Simulation summary

| crystal | symmetry | method | remark | ΔH_mix relative to TlHgInCl₆ (P312) and TlHgInBr₆ (P312) [meV atom⁻¹] |
|---|---|---|---|---|
| Br₅ClHgInTl | P1 | LAK | doubtful: it includes the strain energy of another functional's geometry | -4.886 |